DFT results

1. CoNiPd₂ [P6̄m2, #187]: PBEsol (remark: doubtful: two programs disagree under PBEsol) D(E) averaged from about 0.2 eV below to about 0.2 eV above E_F 1.395 states/eV per atom
2. AgGaO2 [Pna21], -0.5% biaxial strain in the (100) plane: PBEsol (remark: doubtful: the gap is so narrow that the bands may be inverted) effective mass of electrons 0.23 m_e
3. MgHg₃SeTe₃ [P3m1, #156]: r²SCAN E_f -0.40 eV atom⁻¹
4. RhCoPtAl [Pmmm, #47], two-up, one-down spin sequence: r²SCAN (remark: doubtful: it relaxed to a cell whose proportions differ from the given one's by over 8%) D(E) averaged from about 0.4 eV below to about 0.4 eV above E_F 0.608 states/eV per atom, degree of spin polarisation around E_F -24.38 %, max. atomic spin moment m_s 2.118 μB, total energy relative to the calculation initialised with parallel magnetic moments 19.20 meV per Co atom
5. Fe₅Co₂Ni [Cmm2, #35], +2% [100] uniaxial strain, lateral dimensions fixed: PET-OMat-S (machine-learned potential) strain energy E_s 2.687 meV/atom, σ (uniaxial, tension positive) 3.736 GPa
6. ZrV₅ [Cmmm, #65]: MACE-MPA-0 (machine-learned potential) E_f 0.14 eV atom⁻¹
7. WSi [P2₁3, #198]: TM D(E) averaged from about 0.2 eV below to about 0.2 eV above E_F 0.572 states/eV per atom
8. HgFe [P4/mmm, #123]: PBEsol (remark: not the ground state) E_f 0.53 eV atom⁻¹
9. Ca₂CoZn₂ [Immm, #71]: PET-OMat-S (machine-learned potential) E_f -0.10 eV atom⁻¹
10. TiCoPtZn [I-4m2]: PBEsol magnetization M 0.00 μ_B/atom
11. CsO₂I [C2/c, #15]: PBEsol average distance from the Cs site to its 6 nearest neighbors 3.137 Å
12. SnC2Si13 [P-42m]: r²SCAN elastic Debye temperature θ_D 632.9 K
13. Sc₅GaN₆ [C2/m, #12], biaxially strained by +1% in the (001) plane: MS1 (remark: doubtful) effective mass of electrons 0.33 m_e
14. Ca₂SiTe₄ [Imma, #74], ordering with Imma symmetry, 62% of pairs unlike: r2SCAN-L (remark: doubtful: it includes the strain energy of another functional's geometry) E_f -0.67 eV atom⁻¹
15. Ba₂Au₂STeF₂ [P4mm, #99]: r²SCAN effective mass of electrons 0.33 m_e
16. Nb3Cr [P63/mmc]: AM05 calculated bandgap energy 0.00 eV